Simulation summary

* β-Si$_{3}$N$_{4}$ in P6$_{3}$/m, point defect C$_\text{N}$, site: N, Wyckoff 2c (3-fold axis), charge state: -1: HSE06 hybrid DFT d(C–Si) for the 3 closest Si atoms 1.73 Å, harmonic carbon–silicon stretch constant for the 3 closest silicon atoms 22.5 eV/Å²